Computed values

r2SCAN+rVV10 run on rhombohedral As3La8SSe4 (R-3m, rhombohedral) finished: plasma frequency = 3.85 eV, rms Fermi velocity = 6.13 ×10⁵ m/s, resistivity times mean free path = 21.2 ×10⁻¹⁶ Ω m², lowest plasma frequency = 3.60 eV, highest plasma frequency = 3.97 eV, resistivity times mean free path along best axis = 20.2 ×10⁻¹⁶ Ω m²
DFT-r2SCAN run on cubic AuGaZn (F-43m, cubic) finished: plasma frequency = 8.75 eV, rms Fermi velocity = 12.9 ×10⁵ m/s, resistivity times mean free path = 8.49 ×10⁻¹⁶ Ω m²
r2SCAN+rVV10 run on orthorhombic Bi4SnSr3 (Pmn21, orthorhombic) finished: plasma frequency = 2.26 eV, rms Fermi velocity = 3.54 ×10⁵ m/s, resistivity times mean free path = 36.8 ×10⁻¹⁶ Ω m², lowest plasma frequency = 1.77 eV, highest plasma frequency = 2.73 eV, resistivity times mean free path along best axis = 25.6 ×10⁻¹⁶ Ω m²
DFT-r2SCAN run on orthorhombic Au4Ca2Zn5 (Fmmm, orthorhombic) finished: plasma frequency = 4.90 eV, rms Fermi velocity = 6.03 ×10⁵ m/s, resistivity times mean free path = 13.5 ×10⁻¹⁶ Ω m², lowest plasma frequency = 4.61 eV, highest plasma frequency = 5.35 eV, resistivity times mean free path along best axis = 11.1 ×10⁻¹⁶ Ω m²
DFT-r2SCAN run on CoZnGe (P42/mmc) finished: plasma frequency = 5.61 eV, rms Fermi velocity = 5.78 ×10⁵ m/s, resistivity times mean free path = 9.76 ×10⁻¹⁶ Ω m², lowest plasma frequency = 4.23 eV, highest plasma frequency = 6.19 eV, resistivity times mean free path along best axis = 7.96 ×10⁻¹⁶ Ω m²
DFT-r2SCAN run on tetragonal Ca2Ge4IrNi3 (P-4m2, tetragonal) finished: plasma frequency = 4.32 eV, rms Fermi velocity = 5.51 ×10⁵ m/s, resistivity times mean free path = 15.2 ×10⁻¹⁶ Ω m², lowest plasma frequency = 2.51 eV, highest plasma frequency = 4.98 eV, resistivity times mean free path along best axis = 11.2 ×10⁻¹⁶ Ω m²
DFT-r2SCAN run on tetragonal Ge2Ni2U (I4/mmm, tetragonal) finished: plasma frequency = 3.41 eV, rms Fermi velocity = 3.67 ×10⁵ m/s, resistivity times mean free path = 16.5 ×10⁻¹⁶ Ω m², lowest plasma frequency = 2.68 eV, highest plasma frequency = 3.73 eV, resistivity times mean free path along best axis = 13.4 ×10⁻¹⁶ Ω m²
DFT-r2SCAN run on hexagonal Ag3Au12In (P-6m2, hexagonal) finished: plasma frequency = 6.72 eV, rms Fermi velocity = 10.3 ×10⁵ m/s, resistivity times mean free path = 11.8 ×10⁻¹⁶ Ω m², lowest plasma frequency = 6.72 eV, highest plasma frequency = 6.73 eV, resistivity times mean free path along best axis = 11.5 ×10⁻¹⁶ Ω m²